Simulation summary

BaSrTi₂O₆ [R3m] | DFT-PBE (remark: doubtful: the cell and its end members may not have kept one structure) | alloy formation enthalpy from the R3m parent compounds BaTiO₃ and SrTiO₃ 7.592 meV atom⁻¹